Task: estimate the r2SCAN result for the vacancy-Na pair (Vac_Te–Na_Cd) in zinc-blende cadmium telluride (charge -1, atom: Cd with 1 Cd at 2.87 Å, 3 Te at 2.95 to 3.15 Å and 1 Na at 3.53 Å, 2.1 Å from the defect).
Answer: ground-state partial charge on cadmium from Bader analysis 0.32 e and Δq_Bader(Cd) relative to the pristine bulk -0.29 e

Q: What does r2SCAN give for C-site Cd (Cd_C) in tantalum monocarbide in Fm3̄m?
A: The QTAIM atomic charge q(Cd) is -0.62 e, the Cd site moment, m(Cd) is 0 Bohr magnetons, the defect relaxation volume is 16.3 Å^3, the minimum Cd-Ta distance is 2.51 Å and the minimum Cd-C distance is 3.16 Å.

Q: What does r2SCAN give for Cd hopping between interstitial positions in niobium mononitride in P6̄m2?
A: The Q_Bader(Cd), lowest-energy state is 0.34 e, the m_Cd, lowest-energy state is 0 Bohr magnetons, the relaxation volume Ω_rel of the lowest-energy state is 29.8 Å^3, the shortest Cd–N interatomic distance in the most stable configuration is 2.15 Å and the shortest Cd–Nb interatomic distance in the most stable configuration is 2.29 Å.

Task: estimate the r2SCAN result for interstitial Cd in amorphous Si₃N₄ (charge state 0, averaged over cells) (remark: a learned potential made the glass).
Answer: Bader net charge qB of Cd at the top of the migration barrier 0.98 e, total magnetization at the diffusion saddle point 0.0 Bohr magnetons, distance from Cd to its nearest atom at the transition state of migration 2.11 Å and transition-state strain energy of the glass matrix for migration 6.20 eV